DFT results

formula & space group & system & functional & remark & result \\
\hline
monoclinic Ge3As2P & C2/m & two-dimensional crystal, 1 layer & vdW-DF2 & - & theoretical VBM–CBM gap 1.61 eV \\
rhombohedral SrPuO4 & R-3m & (11-20) surface, 7.8 Å film & PBEsol & - & avg. NN distance r_NN 2.088 Å; slab thickness between the outermost nuclei 6.077 Å; minimum nearest-neighbour distance 1.922 Å \\
tetragonal GaAl2N3 & I-4m2 & V_N^0 (next to 4 Al), 54-atom cell, from the pure elements & r2SCAN & - & E_form 6.46 eV \\
CaLaPd4Ga2 & - & (11-20) film, about 9 Å thick, with Ba for the outermost Ca & vdW-DF-cx & - & theoretical VBM–CBM gap 0.00 eV \\
cubic MnRhCoGa & F-43m & - & r2SCAN & - & Θ_D (elastic) 438.7 K \\
trigonal ordered Ga0.25Al0.75As0.25Sb0.75 & P3m1 & (11-20) surface, 8.5 Å film & PBEsol & - & surface energy 0.51 J m-2 \\
tetragonal V14MoIr & P4/mmm & Vac_V^0 (site 1 of 5), 32-atom cell & r2SCAN & - & average outward displacement of the defect's nearest neighbors -0.112 Å; displacement d_max of the most displaced host atom 0.117 Å \\
rhombohedral Ga7PAs6 & R3m & Ga_As^0 (site 6 of 6), 42-atom cell, from the pure elements & PBEsol & doubtful & E_form 1.95 eV \\
Ti2IrAl3 & P63/mmc & neutral Ti vacancy, 36-atom cell & HSE06 & - & density of states within about 0.4 eV of the Fermi energy 0.430 states/eV per atom; DOS spin polarization near E_F 19.26 %; net spin magnetisation per cell 12.36 Bohr magnetons; highest spin moment of any atom 1.040 Bohr magnetons \\
orthorhombic Sc3Cu & Pnma & (100) surface, 9.2 Å film & HISS & doubtful: it includes the strain energy of another functional's geometry & surface energy 1.45 J m-2 \\
tetragonal DyCuSb2 & P4/nmm & - & PBEsol & - & volume per atom 21.9 A^3/atom \\
tetragonal Ca2Au4AgGa3 & P-4m2 & - & LDA & doubtful: it includes the strain energy of another functional's geometry & ΔE_f -0.54 eV/atom \\
orthorhombic Au3Sb2 & Pbam & (010) surface, 16.8 Å film & HISS+SOC & - & E_vac − E_F 4.79 eV \\
rhombohedral CsBr3 & R-3m & (11-20) surface, 16.0 Å film & WC & doubtful: it includes the strain energy of another functional's geometry & surface energy 0.06 J m-2 \\
Sc3As2S & - & (010)-oriented film, about 8 Å thick, with La for the outermost Sc & BEEF-vdW & - & density of states within about 0.2 eV of the Fermi energy 0.474 states/eV per atom \\
tetragonal V5MoFe4 & P4/mmm & (110) surface, 8.2 Å film & vdW-DF2 & doubtful & E_vac − E_F 4.92 eV \\